| compound | space group | system | experiment | functional | remark | work function Φ [eV] |
|---|---|---|---|---|---|---|
| PdCu2 | #139 | (001) surface plane, 17.8 Å thick layer | - | TM | - | 4.52 |
| Sc2Pt2Ga | - | (100)-oriented film, slab thickness of about 8 Å, indexed in the ordered cell, Ga atoms nearest the surface replaced with In | - | PBEsol | - | 4.37 |
| MgCo5Ga4 | #123 | (110) surface plane, 8.1 Å thick layer | - | HSE06 | doubtful | 4.37 |
| TaMn2Ge | #225 | (110) surface plane, 8.3 Å thick layer | - | r2SCAN | - | 4.53 |
| Zr2Ti3RuN6 | #12 | (010) surface plane, 4.6 Å thick layer | - | PBEsol | - | 3.40 |
| V3B2 | P4/mbm | (101) surface, 6.6 Å film | - | PBEsol | - | 3.93 |
| Pd4Ag | #71 | (001) surface plane, 20.8 Å thick layer | - | N12 | - | 4.69 |
| HfZrTaSe6 | - | nanosheet | - | BLYP | - | 4.75 |
| V2WSi2 | #127 | (100) surface plane, 9.7 Å thick layer | - | r²SCAN+SOC | - | 4.70 |
| AgCu4 | #129 | (101) surface plane, 10.7 Å thick layer | - | PBEsol | - | 4.53 |
| Au3Zn | #187 | (11-20) surface plane, 5.8 Å thick layer | - | LDA | - | 4.82 |
| ThSi2-type YSi2 | #141 | (110) surface plane, 8.3 Å thick layer | YSi2 (phase not stated): work function 3 eV | PBEsol | - | 3.86 |